With rev-vdW-DF2, we obtain for the reaction Mo(NH)F2* → Mo(NH)F* + F* on Mo/N-terminated β-Mo2N(001) (remark: this method puts whole depositions too far uphill) a surface reaction energy ΔE, each adsorbate in its own cell of -0.06 eV.